Ga$_{4}$PtIr$_{3}$ (P4/mmm) was studied in PET-OMat-S (machine-learned potential), where its lowest optical phonon at the zone centre (negative if imaginary) equals 14.76 cm⁻¹.
RhNi3 (I4/mmm) (on the lattice of CoNi3) was studied in PET-OMat-S (machine-learned potential), where its lowest optical phonon at the zone centre (negative if imaginary) equals 203.4 cm⁻¹.
Within HSE06, ZnCuYLa (F-43m) is found to have a lowest optical phonon at the zone centre (negative if imaginary) of 74.66 cm⁻¹.
Al$_{5}$ScY$_{4}$ (P4/mmm) was studied in PBEsol, where its lowest optical phonon at the zone centre (negative if imaginary) equals 74.01 cm⁻¹.